Simulation summary

At the r2SCAN+rVV10 level, LaFeSi in No. 129 (nonmagnetic calculation) shows a calculated energy band gap of 0.00 eV.
At the HSE level, PrBS3 in P-1 (remark: 4f levels left out) shows a calculated energy band gap of 3.16 eV.
According to r2SCAN+U, LiMoF4 in No. 65 has a calculated energy band gap of 3.89 eV.
At the r²SCAN level, NaLiO in No. 12 shows a calculated energy band gap of 3.62 eV.
According to r²SCAN, CsSn in No. 137 has a calculated energy band gap of 0.88 eV.
At the HSE level, Be2Al2O5 in No. 36 shows a calculated energy band gap of 6.62 eV.
At the HSE level, BaB2O3F2 in No. 157 shows a calculated energy band gap of 8.96 eV.
At the r²SCAN level, Ca4EuO5 in No. 87 shows a calculated energy band gap of 0.00 eV.
At the r²SCAN level, TiPd2Zn in No. 194 shows a calculated energy band gap of 0.00 eV.
According to HSE, LiClO4 (lithium perchlorate) in No. 215 has a calculated energy band gap of 7.80 eV.
According to r²SCAN, P4S14 in No. 2 has a calculated energy band gap of 2.51 eV.
At the HSE level, KNiCl3 (potassium nickel trichloride) in No. 74 shows a calculated energy band gap of 3.65 eV.
According to HSE, CsKNiP2 in Cmcm has a calculated energy band gap of 1.83 eV.
According to r²SCAN, Na5Mn5P4N in No. 85 has a calculated energy band gap of 1.03 eV.
According to HSE06+D3, NbS2I2 in C2/m has a calculated energy band gap of 2.09 eV.
At the r2SCAN+rVV10 level, K2CuCrF6 in No. 225 shows a calculated energy band gap of 1.05 eV.
Experiment gives InF3 (R-3c) a band gap of 8.2 eV. At the PBE0 level, InF3 (indium fluoride) in No. 167 shows a calculated energy band gap of 7.08 eV.
At the r²SCAN level, LiScZrO4 in No. 95 shows a calculated energy band gap of 4.17 eV.
At the DD-r2SCANH with spin-orbit coupling level, BaCaMo2O8 in No. 15 shows a calculated energy band gap of 8.06 eV.
At the HSE level, PbTa2O5F2 in Fmm2 shows a calculated energy band gap of 3.69 eV.
At the DD-r2SCANH with spin-orbit coupling level, BiCdO2Cl in No. 63 shows a calculated energy band gap of 3.65 eV.
At the r²SCAN level, TlFeO2 in No. 155 shows a calculated energy band gap of 2.28 eV.
According to HSE, Na6BeO4 in P63mc has a calculated energy band gap of 3.64 eV.
According to r2SCAN+U, NdNiO2 in P4/mmm (remark: 4f levels left out) has a calculated energy band gap of 0.00 eV.
At the HSE level, Cd3SeO6 in No. 146 shows a calculated energy band gap of 1.88 eV.
At the an optimally tuned hybrid with spin-orbit coupling level, CaMg4ZnP4 in P3m1 shows a calculated energy band gap of 2.20 eV.
According to r2SCAN+rVV10, AgHgTeI in No. 51 has a calculated energy band gap of 1.56 eV.
According to HSE, CsRbTe2 in No. 189 has a calculated energy band gap of 1.29 eV.
At the HSE level, BaSb2O6 (barium antimonate) in No. 193 shows a calculated energy band gap of 4.67 eV.
At the r2SCAN+U level, Li5Fe3Si2O10 in No. 2 shows a calculated energy band gap of 1.11 eV.
At the r²SCAN level, LiEuO2 in No. 14 shows a calculated energy band gap of 0.12 eV.
At the r2SCAN+rVV10 level, BaPb5 in No. 191 shows a calculated energy band gap of 0.00 eV.